First-principles data

| crystal | symmetry | case | functional | remark | E$_{form}$ [eV] |
|---|---|---|---|---|---|
| IrCuAl$_{2}$ | No. 67 | neutral Al vacancy (V$_{\mathrm{Al}}$) (14-fold site), 32-atom host supercell, chemical potentials taken from the elemental phases | PET-OMat-S (machine-learned potential) | - | 2.38 |
| LaBrI$_{2}$ | No. 11 | neutral La vacancy (V$_{\mathrm{La}}$), 32-atom host supercell, chemical potentials taken from the elemental phases | HSE06 hybrid DFT | doubtful: it includes the strain energy of another functional's geometry | 10.02 |
| VWIr$_{2}$ | No. 123 | neutral interstitial H atom (H$_{\mathrm{i}}$), 32-atom host supercell, chemical potentials taken from the elemental phases | SevenNet-0 (machine-learned potential) | - | 0.06 |
| Ti4PdS8 | C2/m | neutral Pd interstitial, 26-atom cell, from the pure elements | PET-OMat-S (machine-learned potential) | - | -0.01 |
| MnNi5P | P4/mmm | neutral P-on-Mn antisite, 28-atom cell, from the pure elements | GGA-PBEsol | - | -0.85 |
| HfTiRh$_{6}$ | No. 123 | neutral Ti-on-Hf antisite (Ti$_{\mathrm{Hf}}$), 32-atom host supercell, chemical potentials taken from the elemental phases | SOGGA11 | doubtful: it includes the strain energy of another functional's geometry | 0.40 |
| MgCd$_{3}$SeTe$_{3}$ | No. 38 | neutral Se vacancy (V$_{\mathrm{Se}}$), 32-atom host supercell, chemical potentials taken from the elemental phases | BEEF-vdW | doubtful: it includes the strain energy of another functional's geometry | 2.26 |
| Ta$_{3}$W$_{2}$N$_{5}$ | No. 187 | neutral N vacancy (V$_{\mathrm{N}}$) (site 1 of 3), 40-atom host supercell, chemical potentials taken from the elemental phases | HSE06 hybrid DFT | doubtful: it includes the strain energy of another functional's geometry | 0.96 |
| Fe$_{6}$BSi$_{2}$ | No. 157 | neutral Si-on-Fe antisite (Si$_{\mathrm{Fe}}$) (14-fold site), 27-atom host supercell, chemical potentials taken from the elemental phases | r2SCAN meta-GGA | - | 1.28 |
| In$_{2}$AlP$_{3}$ | No. 21 | neutral P vacancy (V$_{\mathrm{P}}$) (next to 1 Al and 3 In), 24-atom host supercell, chemical potentials taken from the elemental phases | MS2 | doubtful: it includes the strain energy of another functional's geometry | 3.00 |
| Ca$_{6}$ZrSe$_{8}$ | No. 225 | neutral native Ca interstitial (Ca$_{\mathrm{i}}$), 30-atom host supercell, chemical potentials taken from the elemental phases | PET-OMat-S+D3(BJ) (machine-learned potential) | - | -2.30 |
| Sr$_{2}$AuZn$_{3}$ | No. 69 | neutral Au vacancy (V$_{\mathrm{Au}}$), 36-atom host supercell, chemical potentials taken from the elemental phases | r2SCAN meta-GGA | - | 1.85 |
| Cd$_{4}$Sn$_{5}$GeO$_{16}$ | No. 2 | neutral O vacancy (V$_{\mathrm{O}}$) (site 4 of 8), 52-atom host supercell, chemical potentials taken from the elemental phases | HSE06 hybrid DFT | - | 3.37 |
| In$_{3}$Ga$_{2}$Al$_{2}$P$_{7}$ | No. 160 | neutral Ga vacancy (V$_{\mathrm{Ga}}$) (site 1 of 2), 42-atom host supercell, chemical potentials taken from the elemental phases | HSE06 hybrid DFT | doubtful: it includes the strain energy of another functional's geometry | 4.06 |
| Pd5CuSn2 | Pbam | neutral Pd vacancy (site 2 of 3), 32-atom cell, from the pure elements | r2SCAN meta-GGA | - | 1.18 |
| La$_{3}$Fe$_{2}$Cu$_{2}$Si$_{4}$ | No. 71 | neutral Cu-on-La antisite (Cu$_{\mathrm{La}}$) (15-fold site), 33-atom host supercell, chemical potentials taken from the elemental phases | r2SCAN+rVV10 | doubtful: it includes the strain energy of another functional's geometry | 4.00 |
| Sr$_{2}$Zn$_{4}$GeSi$_{3}$ | No. 115 | neutral Si-on-Zn antisite (Si$_{\mathrm{Zn}}$) (site 3 of 3), 30-atom host supercell, chemical potentials taken from the elemental phases | BEEF-vdW | doubtful: it includes the strain energy of another functional's geometry | 0.64 |
| I | C2 | neutral I vacancy (site 3 of 4), 24-atom cell, from the pure elements | rVV10 | - | 0.79 |
| Cd$_{5}$ZnSTe$_{5}$ | No. 156 | neutral Cd vacancy (V$_{\mathrm{Cd}}$) (site 4 of 5), 36-atom host supercell, chemical potentials taken from the elemental phases | r2SCAN meta-GGA | - | 3.25 |
| BaSrGa$_{2}$Al$_{2}$ | No. 99 | neutral Ga vacancy (V$_{\mathrm{Ga}}$) (site 1 of 2), 24-atom host supercell, chemical potentials taken from the elemental phases | r2SCAN meta-GGA | - | 2.25 |
| KCuHfS$_{3}$ | No. 63 | neutral Cu vacancy (V$_{\mathrm{Cu}}$), 36-atom host supercell, chemical potentials taken from the elemental phases | SOGGA | doubtful: it includes the strain energy of another functional's geometry | 1.39 |
| BaPtIrGe$_{2}$ | No. 119 | neutral Ba vacancy (V$_{\mathrm{Ba}}$), 25-atom host supercell, chemical potentials taken from the elemental phases | HSE06 hybrid DFT | doubtful: it includes the strain energy of another functional's geometry | 2.46 |
| Cs2CaCd2S4 | C2/m | neutral S vacancy (3-fold site), 36-atom cell, from the pure elements | GGA-PBEsol | doubtful: it relaxed to a cell whose proportions differ from the given one's by over 8% | 2.36 |
| GeSiC | No. 1 | neutral Si-on-Ge antisite (Si$_{\mathrm{Ge}}$) (site 1 of 4), 48-atom host supercell, chemical potentials taken from the elemental phases | r2SCAN+rVV10+SOC | doubtful: it includes the strain energy of another functional's geometry | -0.23 |